cesium tellurate (I4/mmm) | DFT-PBEsol | E$_{form}$ -1.42 eV atom⁻¹
BaCdSe$_{2}$O$_{6}$ (R-3) | r²SCAN+D3(BJ) | E$_{form}$ -1.58 eV atom⁻¹
zirconium molybdate (P-3m1) | DFT (LDA) | E$_{form}$ -2.69 eV atom⁻¹
GaAl$_{2}$P$_{3}$ (Imm2) | DFT (LDA) | E$_{form}$ -0.57 eV atom⁻¹
silver aluminate (Pna2$_{1}$) | DFT-r2SCAN | E$_{form}$ -2.10 eV atom⁻¹
ScInN2 (C2/m) | WC (remark: doubtful: it includes the strain energy of another functional's geometry) | E$_{form}$ -1.15 eV atom⁻¹
KRhS$_{2}$ (R-3m) | DFT (LDA) (remark: doubtful: it includes the strain energy of another functional's geometry) | E$_{form}$ -0.62 eV atom⁻¹
CoWF$_{6}$ (R-3) | MS-B86bl (remark: doubtful: it includes the strain energy of another functional's geometry) | E$_{form}$ -1.94 eV atom⁻¹
LaN (P63/mmc) | RPA@r²SCAN | E$_{form}$ -1.29 eV atom⁻¹; vs experiment: LaN (cubic, Fm-3m): formation enthalpy = -1.551 eV/atom (298 K)
ordered Sn$_{0.125}$Ge$_{0.625}$Si$_{0.25}$ (R3m) | optB88-vdW | E$_{form}$ 0.06 eV atom⁻¹
Sc3AlO (Pmmm) | rev-vdW-DF2 | E$_{form}$ -1.49 eV atom⁻¹
MgLaScCd (F-43m) | DFT-r2SCAN | E$_{form}$ -0.19 eV atom⁻¹